Compound	Space group	System	Method	Nearest-neighbour distance dNN of Ce (neighbour: P), charge 0 [Å]	off-centre displacement of the Ce atom at charge 0 [Å]
AlInP₂	P-4m2, #115	Ce-for-Al substitution (Ce_Al)	DD-RSH-CAM	2.75	0.03